Computed values

PBEsol predicts that a (101) slab of CuAl2-type Fe2B (4.8 Å thick) has a D(E) averaged from about 0.2 eV below to about 0.2 eV above EF of 0.821 states/eV per atom, a spin polarization around the Fermi energy of -43.65 % and a highest spin moment of any atom of 2.306 Bohr magnetons.
r²SCAN predicts that the (110) surface of tetragonal LaC2 [I4/mmm] (8.4 Å film) has a D(E) averaged from about 0.2 eV below to about 0.2 eV above EF of 0.333 states/eV per atom.
PBE gives a (10-10) slab of Al2Ru3Nb [P-3m1, no. 164] (15.0 Å thick) a D(E) averaged from about 0.2 eV below to about 0.2 eV above EF of 0.570 states/eV per atom.
PBE predicts that the (0001) surface of hcp La [P63/mmc] (18.2 Å film) has a D(E) averaged from about 0.2 eV below to about 0.2 eV above EF of 2.111 states/eV per atom.
PBEsol predicts that the (100) surface of Li2Sn5 [P4/mbm] (10.2 Å film) has a D(E) averaged from about 0.2 eV below to about 0.2 eV above EF of 0.500 states/eV per atom.
PBEsol predicts that a (010) slab of ordered W0.6Mo0.4 [Fmmm, no. 69] (4.4 Å thick) has a D(E) averaged from about 0.2 eV below to about 0.2 eV above EF of 1.092 states/eV per atom.
optB88-vdW predicts that a (001) film of NbH (≈8 Å thick, H → F substitution at the outermost H sites) has a D(E) averaged from about 0.2 eV below to about 0.2 eV above EF of 1.079 states/eV per atom.
PBE gives a (111) slab of Cu2Co [Fm-3m, no. 225] (9.6 Å thick) (remark: doubtful: the cells may differ in a second way, such as a distortion that only some of them made, so their differences needn't come from the stated change) a D(E) averaged from about 0.2 eV below to about 0.2 eV above EF of 1.317 states/eV per atom, a spin polarization around the Fermi energy of -72.77 % and a highest spin moment of any atom of 1.846 Bohr magnetons.